PBEsol run on monoclinic Ga2BiSbS4 (space group P2) (remark: doubtful: the cell and its end members may not have kept one structure) finished: mixing energy relative to GaBiS2 and GaSbS2 in the P2/c structure = -0.919 meV atom⁻¹